Calculated properties

Calculations on initially bare ZrN(100), after adsorbing 19.1 F per nm² (0.84 nm² cell) with r²SCAN+rVV10 (remark: a rebuilt layer, which a real surface needn't reach; from a provisional projection; the slab may be too thin) yield a mean ICOHP of the intact back bonds to N before the modification (lifted surface Zr bonded to 6 F of the added atoms) of -3.57 eV and a mean ICOHP of the intact back bonds to N after the modification (lifted surface Zr bonded to 6 F of the added atoms) of -3.65 eV.
Calculations on the (10-10) surface of GaN, capped with one OH per top-layer Ga and one H per top-layer N, after uptake of 1.0 HCl per nm² (cell area 0.99 nm²) with r²SCAN+rVV10 (remark: a rebuilt layer, which a real surface needn't reach; from a provisional projection) yield a mean ICOHP of the intact back bonds to N before the modification (surface Ga bonded to 1 Cl of the added atoms) of -5.53 eV and a mean ICOHP of the intact back bonds to N after the modification (surface Ga bonded to 1 Cl of the added atoms) of -5.82 eV.